Simulation summary

PtCu2 (C2/m) | LDA | density of states within about 0.2 eV of the Fermi energy 0.463 states/eV per atom
fluorite-type nickel disilicide, -1.5% (110) biaxial strain | WC | density of states within about 0.2 eV of the Fermi energy 0.296 states/eV per atom | Fermi velocity averaged over the Fermi surface 6.332 10⁵ m/s
TaW3 (Immm) | LAK | density of states within about 0.2 eV of the Fermi energy 0.335 states/eV per atom | Fermi velocity averaged over the Fermi surface 7.754 10⁵ m/s
NbW3Ru2C3 (P3m1) | r²SCAN | density of states within about 0.2 eV of the Fermi energy 0.604 states/eV per atom
VSb2 (I4/mcm), -1% biaxial strain in the (110) plane | r2SCAN+D3(BJ) | density of states within about 0.2 eV of the Fermi energy 0.678 states/eV per atom | total energy per atom referenced to zero strain 3.112 meV/atom | mean in-plane stress (negative in compression) -2.597 GPa
CaAu4Sb2 (R-3m) | r²SCAN | density of states within about 0.2 eV of the Fermi energy 0.196 states/eV per atom
Pd3Au (I4/mmm), at 2 GPa | MS1 | density of states within about 0.2 eV of the Fermi energy 1.410 states/eV per atom | Fermi velocity averaged over the Fermi surface 2.670 10⁵ m/s
ZrCu4ZnAl2 (P4/mmm) | PBEsol | density of states within about 0.2 eV of the Fermi energy 0.324 states/eV per atom | arithmetic mean of the Voigt and Reuss shear moduli 60.55 GPa | aggregate Young's modulus Y (VRH) 157.7 GPa | C11 229.5 GPa | C12 60.69 GPa | C13 109.6 GPa
RhCu5 (Cmmm), sheared by +5.4% between the [100] and [001] axes | OFR2 | density of states within about 0.2 eV of the Fermi energy 0.471 states/eV per atom | total energy per atom referenced to zero strain 9.792 meV/atom | tangential stress 4.785 GPa
TiPdAuIn (F-43m) | AM05 | density of states within about 0.2 eV of the Fermi energy 0.594 states/eV per atom | Fermi velocity averaged over the Fermi surface 4.084 10⁵ m/s
CaZn2GaSi (I4mm), lattice fixed to that of SrZn2GaSi | PBEsol+D3(BJ)+U | density of states within about 0.2 eV of the Fermi energy 0.220 states/eV per atom
Ti5MoCo4 (P4/mmm), -1.5% (110) biaxial strain | r²SCAN | density of states within about 0.2 eV of the Fermi energy 0.941 states/eV per atom | total energy per atom referenced to zero strain 5.167 meV/atom | mean in-plane stress (negative in compression) -4.392 GPa